[r2SCAN on r2SCAN+rVV10 geometries] NH-terminated TiN(111) (1 ML of NH on the sites of the next N layer), S atom (in CH3O3S, which has no bond to the surface; bonded to 3 O and C) of reacted MeSO3H (split into CH3O3S (with no bond to the surface) and H (on N)), 1.08 nm⁻² coverage (remark: an idealized termination; other products may be lower; the hole is probably overscreened in this small cell): Bader charge of S (with the core hole, counting its charge) = 2.39 e, adsorbate's gain of Bader electrons with the core hole (which overstates the charge transfer) = 0.18
[RPBE] hexagonal Co (P6_3/mmc), sulfur diffusing interstitially, FM, at the highest saddle point for 3D diffusion, S coordinated by 9 Co: Bader charge of S = -0.64 e, Bader volume of S = 11.7 Å³, magnetic moment of S = 0.01 μB, change in total magnetic moment from the perfect crystal = -3.0 μB